DFT results

r2SCAN+rVV10 predicts that hydroxylated monoclinic HfO2(-111), with 2.3 terminal OH and 2.3 bridging OH per nm², after adsorbing 6.1 HF per nm² (1.31 nm² cell) (remark: a rebuilt layer, which a real surface needn't reach; from a provisional projection) has a pre-modification mean ICOHP of the back bonds to Hf that survive, at surface O that becomes bonded to 1 added H of -4.67 eV and a post-modification mean ICOHP of surviving back bonds to Hf at surface O bonded to 1 added H of -3.41 eV.